First-principles data

Formula	Space group	Method	Remark	Conduction-band effective mass [mₑ]
CsRbGeBr2Cl2	I4mm	HISS	-	0.24
SnMgCuAgTe4	#82	r²SCAN	-	0.07
GaIn2K3O6	#12	GGA-PBEsol	-	0.30
CdPb2S3	#63	TASK	-	0.41
Al2Ga2PSb3	#156	TASK	-	0.15
KHSe	#107	GLLB-SC	-	0.47
YRbSSe	#160	LMBJ	-	0.71
BiPb2YO6	#12	MGGAC	-	0.53
Zn7MgS4O4	#8	r²SCAN+D4	-	0.21
Rb2LuGaBrCl5	P1	TM	-	0.73
Mg3HgS2Te2	#156	r²SCAN	-	0.17
WAl6O12	#148	r²SCAN+D3(BJ)-ATM	doubtful	6.52